DFT results

Calculations on the recoil ejection of HfCl from the surface of reconstructed clean monoclinic HfO2(001) in which each replaced O then gave way to 2 Cl, at 2.8 per nm² (collective outward surface-normal kick of HfCl, 3 Hf-O and 1 Hf-Cl substrate bonds, Hf 2.27 Å below the highest atom, 1.06 nm² cell, 0 K) with r²SCAN yield a mean Hf-O bond length between it and the substrate before the kick of 2.00 Å, an interatomic distance in the Hf–Cl bond to the surface before momentum transfer of 2.57 Å, an intragroup Hf-Cl bond length before the kick of 2.34 Å, a net Bader charge on the group before the kick of 1.87 e, a net Bader charge of the kicked hafnium atom prior to recoil of 2.50 e and a mean partial charge from Bader analysis on the chlorine attached to it before momentum transfer of -0.71 e.